Computed values

Within the relaxation of a second structure type (r²SCAN), half-Heusler ThRhSb is found to have a change in DFT band gap on transformation to the PbFCl-type structure of -0.91 eV and a volume change on transformation to the PbFCl-type structure of -4.2 %.

half-Heusler ZrCoBi was studied in the relaxation of a second structure type (r²SCAN+rVV10), where its change in DFT band gap on transformation to the PbFCl-type structure equals -1.14 eV and its volume change on transformation to the PbFCl-type structure equals 0.80 %.

half-Heusler ZrNiSn was studied in the relaxation of a second structure type (r²SCAN), where its change in DFT band gap on transformation to the PbFCl-type structure equals -0.61 eV and its volume change on transformation to the PbFCl-type structure equals -1.6 %.